{"formula": "ordered Hf0.5Zr0.5O2", "sg": "Pc", "case": "substitutional fluorine on the oxygen site, polar orthorhombic phase, Hf and Zr in alternate (001) planes, charge 0, at a 3-fold site of O, C1 symmetry, atom: the defect's F, with 2 Zr, 1 Hf and 3 O as neighbours", "xc": "HSE06 at r2SCAN's lattice", "single-atom (Einstein) wavenumber (stiffest axis, with all other atoms held) [cm-1]": 412}
{"formula": "c-silicon", "case": "substitutional sulfur atom, charge +2, Td symmetry, atom: the defect's S, with 4 Si as neighbours", "xc": "DFT (r2SCAN)", "single-atom (Einstein) wavenumber (stiffest axis, with all other atoms held) [cm-1]": 238, "single-atom (Einstein) wavenumber (middle axis, with all other atoms held) [cm-1]": 238, "single-atom (Einstein) wavenumber (softest axis, with all other atoms held) [cm-1]": 237, "single-atom (Einstein) wavenumber (stiffest axis, with all other atoms held, 64-site cell, one k-point) [cm-1]": 241}
{"formula": "cubic Sc2O3", "sg": "Ia-3", "case": "Al on Sc's site next to F on O's site, charge -1, C1 symmetry, atom: the defect's Al, with 5 O and 1 F as neighbours", "xc": "DFT (r2SCAN)", "single-atom (Einstein) wavenumber (stiffest axis, with all other atoms held) [cm-1]": 443, "single-atom (Einstein) wavenumber (middle axis, with all other atoms held) [cm-1]": 391, "single-atom (Einstein) wavenumber (softest axis, with all other atoms held) [cm-1]": 346, "single-atom (Einstein) wavenumber (stiffest axis, with all other atoms held, 80-site cell, one k-point) [cm-1]": 442}
{"formula": "wurtzite GaN", "sg": "P63mc", "case": "As on N's site next to F on N's site, charge +2, Cs symmetry, atom: the defect's F, with 4 Ga as neighbours", "xc": "HSE06 at r2SCAN's lattice", "single-atom (Einstein) wavenumber (stiffest axis, with all other atoms held, 72-site cell, one k-point) [cm-1]": 263}
{"formula": "4H-silicon carbide", "case": "gallium–carbon defect pair (Ga_Si–C_i), 4H polytype, charge 0, Cs symmetry, atom: the defect's C, with 1 C, 2 Si and 1 Ga as neighbours", "xc": "DFT (r2SCAN)", "single-atom (Einstein) wavenumber (stiffest axis, with all other atoms held) [cm-1]": 1353, "single-atom (Einstein) wavenumber (middle axis, with all other atoms held) [cm-1]": 533, "single-atom (Einstein) wavenumber (softest axis, with all other atoms held) [cm-1]": 429}
{"formula": "cuprite (cuprous oxide)", "case": "nitrogen–zinc defect pair (N_O–Zn_Cu), charge 0, C3v symmetry, atom: the defect's N, with 3 Cu and 1 Zn as neighbours", "xc": "DFT (r2SCAN)", "single-atom (Einstein) wavenumber (stiffest axis, with all other atoms held) [cm-1]": 637, "single-atom (Einstein) wavenumber (middle axis, with all other atoms held) [cm-1]": 636, "single-atom (Einstein) wavenumber (softest axis, with all other atoms held) [cm-1]": 632}
{"formula": "sinoite (disilicon dinitride oxide)", "case": "fluorine–vacancy defect pair (F_O–V_Si), charge -2, C1 symmetry, atom: the defect's F, with 1 Si as neighbours", "xc": "PBEsol at r2SCAN's lattice", "single-atom (Einstein) wavenumber (stiffest axis, with all other atoms held) [cm-1]": 702}
{"formula": "2H-WSe2", "sg": "P63/mmc", "case": "Nb on W's site next to O on Se's site, 2H polytype, at the measured lattice, charge -1, Cs symmetry, atom: the defect's O, with 2 W and 1 Nb as neighbours", "xc": "DFT (r2SCAN)", "single-atom (Einstein) wavenumber (stiffest axis, with all other atoms held) [cm-1]": 508, "single-atom (Einstein) wavenumber (middle axis, with all other atoms held) [cm-1]": 483, "single-atom (Einstein) wavenumber (softest axis, with all other atoms held) [cm-1]": 459}
{"formula": "h-boron nitride", "case": "nitrogen-on-boron antisite, at the measured lattice, charge +2, D3h symmetry, atom: the defect's N, with 3 N as neighbours", "xc": "DFT (PBEsol)", "single-atom (Einstein) wavenumber (stiffest axis, with all other atoms held) [cm-1]": 1106}
{"formula": "ZrSiO4", "sg": "I41/amd", "case": "P on Si's site next to P on Si's site, charge 0, Cs symmetry, atom: the defect's P with the longer distance to its nearest O, with 3 O and 1 Si as neighbours", "xc": "DFT (r2SCAN)", "remark": "the structure may be metastable in r2SCAN", "single-atom (Einstein) wavenumber (stiffest axis, with all other atoms held) [cm-1]": 735, "single-atom (Einstein) wavenumber (middle axis, with all other atoms held) [cm-1]": 583, "single-atom (Einstein) wavenumber (softest axis, with all other atoms held) [cm-1]": 568}
{"formula": "cubic yttrium oxide", "sg": "Ia-3", "case": "vacancy–hydrogen defect pair (V_Y–H_i), charge -2, C1 symmetry, atom: the defect's H, with 1 O as neighbours", "xc": "DFT (r2SCAN)", "single-atom (Einstein) wavenumber (stiffest axis, with all other atoms held) [cm-1]": 3472, "single-atom (Einstein) wavenumber (middle axis, with all other atoms held) [cm-1]": 804, "single-atom (Einstein) wavenumber (softest axis, with all other atoms held) [cm-1]": 599}
{"formula": "zinc-blende SiGe", "sg": "F-43m", "case": "B on Ge's site next to a vacancy of Si, an ordered alloy, charge +1, C3v symmetry, atom: the defect's B, with 3 Si as neighbours", "xc": "DFT (r2SCAN)", "single-atom (Einstein) wavenumber (stiffest axis, with all other atoms held) [cm-1]": 612, "single-atom (Einstein) wavenumber (middle axis, with all other atoms held) [cm-1]": 612, "single-atom (Einstein) wavenumber (softest axis, with all other atoms held) [cm-1]": 361}
{"formula": "alpha-alumina", "sg": "R-3c", "case": "substitutional sulfur on the oxygen site, charge 0, C2 symmetry, atom: the defect's S, with 4 Al as neighbours", "xc": "RPBE at r2SCAN's lattice", "single-atom (Einstein) wavenumber (stiffest axis, with all other atoms held) [cm-1]": 587}
{"formula": "zinc-blende GaAs", "sg": "F-43m", "case": "F on As's site, charge 0, C2v symmetry, atom: the defect's F, with 2 Ga as neighbours", "xc": "RPBE at r2SCAN's lattice", "single-atom (Einstein) wavenumber (stiffest axis, with all other atoms held, 64-site cell, one k-point) [cm-1]": 235}
{"formula": "diamond-cubic germanium", "sg": "Fd-3m", "case": "carbon–oxygen defect pair (C_Ge–O_i), at the measured lattice, charge 0, Cs symmetry, atom: the defect's C, with 4 Ge as neighbours", "xc": "DFT (r2SCAN)", "single-atom (Einstein) wavenumber (stiffest axis, with all other atoms held) [cm-1]": 597, "single-atom (Einstein) wavenumber (middle axis, with all other atoms held) [cm-1]": 517, "single-atom (Einstein) wavenumber (softest axis, with all other atoms held) [cm-1]": 474}
{"formula": "CaF2", "sg": "Fm-3m", "case": "interstitial F next to interstitial H, charge 0, C3v symmetry, atom: the defect's H, with 1 F and 3 Ca as neighbours", "xc": "DFT (r2SCAN)", "single-atom (Einstein) wavenumber (stiffest axis, with all other atoms held) [cm-1]": 2537, "single-atom (Einstein) wavenumber (middle axis, with all other atoms held) [cm-1]": 1148, "single-atom (Einstein) wavenumber (softest axis, with all other atoms held) [cm-1]": 1147}
{"formula": "zinc-blende indium phosphide", "sg": "F-43m", "case": "beryllium–phosphorus defect pair (Be_In–P_In), charge 0, Cs symmetry, atom: the defect's P, with 4 P as neighbours", "xc": "DFT (r2SCAN)", "remark": "further local modes may be missing", "single-atom (Einstein) wavenumber (stiffest axis, with all other atoms held) [cm-1]": 295, "single-atom (Einstein) wavenumber (middle axis, with all other atoms held) [cm-1]": 285, "single-atom (Einstein) wavenumber (softest axis, with all other atoms held) [cm-1]": 235}
{"formula": "β-gallium oxide", "sg": "C2/m", "case": "beryllium–chlorine defect pair (Be_Ga–Cl_O), charge +2, at a 4-fold site of Ga and a 3-fold site of O, C1 symmetry, atom: the defect's Cl, with 1 O, 1 Be and 1 Ga as neighbours", "xc": "DFT (r2SCAN)", "remark": "the ground state's spin is unsure", "single-atom (Einstein) wavenumber (stiffest axis, with all other atoms held) [cm-1]": 413, "single-atom (Einstein) wavenumber (middle axis, with all other atoms held) [cm-1]": 290, "single-atom (Einstein) wavenumber (softest axis, with all other atoms held) [cm-1]": 226}
{"formula": "m-hafnium oxide", "case": "substitutional sulfur on the oxygen site, charge -1, at a 3-fold site of O, C1 symmetry, atom: the defect's S, with 3 Hf and 5 O as neighbours", "xc": "PBEsol at r2SCAN's lattice", "single-atom (Einstein) wavenumber (stiffest axis, with all other atoms held) [cm-1]": 498}
{"formula": "diamond (carbon)", "case": "arsenic–carbon defect pair (As_C–C_i), charge -1, Cs symmetry, atom: the defect's C, with 3 C as neighbours", "xc": "DFT (r2SCAN)", "remark": "the defect has a further local mode, which wasn't calculated", "single-atom (Einstein) wavenumber (stiffest axis, with all other atoms held) [cm-1]": 1529, "single-atom (Einstein) wavenumber (middle axis, with all other atoms held) [cm-1]": 1367, "single-atom (Einstein) wavenumber (softest axis, with all other atoms held) [cm-1]": 417}
{"formula": "molybdenite (molybdenum disulfide)", "sg": "P63/mmc", "case": "carbon–carbon defect pair (C_S–C_S), 2H polytype, at the measured lattice, charge 0, D3h symmetry, atom: the other of the defect's two C, with 1 C and 3 Mo as neighbours", "xc": "DFT (r2SCAN)", "single-atom (Einstein) wavenumber (stiffest axis, with all other atoms held) [cm-1]": 647, "single-atom (Einstein) wavenumber (middle axis, with all other atoms held) [cm-1]": 644, "single-atom (Einstein) wavenumber (softest axis, with all other atoms held) [cm-1]": 600}
{"formula": "monoclinic zirconia", "sg": "P21/c", "case": "carbon–silicon defect pair (C_O–Si_Zr), charge -2, at a 4-fold site of O, C1 symmetry, atom: the defect's Si, with 3 O and 1 C as neighbours", "xc": "DFT (r2SCAN)", "remark": "the structure may be metastable in r2SCAN", "single-atom (Einstein) wavenumber (stiffest axis, with all other atoms held) [cm-1]": 587, "single-atom (Einstein) wavenumber (middle axis, with all other atoms held) [cm-1]": 579, "single-atom (Einstein) wavenumber (softest axis, with all other atoms held) [cm-1]": 504}
{"formula": "wurtzite aluminum nitride", "sg": "P63mc", "case": "germanium–oxygen defect pair (Ge_Al–O_N), charge 0, Cs symmetry, atom: the defect's O, with 3 Al as neighbours", "xc": "DFT (r2SCAN)", "single-atom (Einstein) wavenumber (stiffest axis, with all other atoms held) [cm-1]": 632, "single-atom (Einstein) wavenumber (middle axis, with all other atoms held) [cm-1]": 624, "single-atom (Einstein) wavenumber (softest axis, with all other atoms held) [cm-1]": 398}
{"formula": "wurtzite ZnO", "sg": "P63mc", "case": "Na on Zn's site next to a vacancy of O, charge +1, C1 but nearly Cs symmetry, atom: the defect's Na, with 3 O as neighbours", "xc": "RPBE at r2SCAN's lattice", "single-atom (Einstein) wavenumber (stiffest axis, with all other atoms held) [cm-1]": 274}